Calculated properties

Bi10SiF6 (P-1)
functional: r²SCAN
atomic volume: 26 A^3/atom